Calculated properties

Crystal	Space group	Case	Method	Softest optical mode frequency at q = 0 (negative if unstable) [cm⁻¹]
ordered In₀.₈Al₀.₂P₀.₆Sb₀.₄	Imm2	under 4 GPa	DFT (r2SCAN)	27.46
Ti2W	I4/mmm	+3% biaxial strain in the (001) plane, other dimensions held	hybrid DFT (HSE06)	135.2
TiAlC2	P4/mmm	-	DFT-PBEsol	216.2
ordered W₀.₂₅Mo₀.₇₅Se₂	P6̄m2	-	r²SCAN+D3(BJ)	16.78